Simulation summary

r²SCAN gives Y3Co7Pt2 in R-3m a calculated band gap of 0.00 eV.

HSE06 predicts that Ge2Bi2Se5 in Cm has a calculated band gap of 0.65 eV.

SCAN0 predicts that Cu₂C₂N₂SeS in Pm has a calculated band gap of 4.01 eV.

r²SCAN predicts that NbZrRuN₂ in R3m (-1% axial strain in the [0001] direction) has a calculated band gap of 0.00 eV.

HSE06 predicts that Ca2Ag2Bi2Se3S3 in Pm has a calculated band gap of 1.94 eV.

HSE06 predicts that Ga₂Y₆N in Fm3̄m has a calculated band gap of 0.00 eV.

PBEsol+DMFT predicts that Zn₃Ga₂NiLu₃ in P6̄2m has a calculated band gap of 0.00 eV.

PBEsol gives Au9CuAg2 in Cmmm a calculated band gap of 0.00 eV.

evGW0@r²SCAN predicts that NbCsRb₂O₄ in I4̄2m (+4.5% shear deformation between [001] and [100]) has a calculated band gap of 5.47 eV.

AM05 gives MoN (molybdenum mononitride) in Pnma a calculated band gap of 0.00 eV. As measured, MoN (hexagonal, ordered, P63mc) has a band gap of 0 eV (a metal, no gap).

PBEsol predicts that Fe₄TiMg in F4̄3m (-0.5% axial strain in the [111] direction) (remark: doubtful) has a calculated band gap of 0.00 eV.

r²SCANh gives Sn₇BaP₁₀ in P1 a calculated band gap of 1.60 eV.

HSE06 predicts that Eu₂H₃Cl in P3̄m1 has a calculated band gap of 1.26 eV.

HSE06 predicts that PdNbTa in P4/nmm has a calculated band gap of 0.00 eV.

PBEsol gives α-manganese sulfate (+4.5% shear deformation between [010] and [100]) a calculated band gap of 1.22 eV.

TM gives AlMn₃Cr₂ in P4/mmm (under biaxial strain of +1.5% in the (100) plane) a calculated band gap of 0.00 eV.

LDA gives PbMgSSe in R3m (+1.2% axial strain in the [0001] direction) a calculated band gap of 0.61 eV.

HSE06 gives LiAgF2 in Pmma a calculated band gap of 2.09 eV.

HSE06 predicts that Rb2SnCl4 in C2/m (remark: doubtful: it relaxed to a cell whose proportions differ from the given one's by over 8%) has a calculated band gap of 3.56 eV.

PBEsol gives Sn₄NiAuPd₄ in Pm a calculated band gap of 0.00 eV.

LDA predicts that hexagonal boron nitride has a calculated band gap of 3.40 eV. As measured, BN (P63/mmc) has a band gap of 5.96 eV (hexagonal, indirect).

r²SCAN predicts that Cd2Ge2PAs3 in C2 (on the lattice of Hg2Ge2PAs3) has a calculated band gap of 0.31 eV.

HSE06 gives HfV2C2 in Immm a calculated band gap of 0.00 eV.

PBEsol predicts that Ni₄IrW in F4̄3m (under biaxial strain of -0.5% in the (001) plane) has a calculated band gap of 0.00 eV.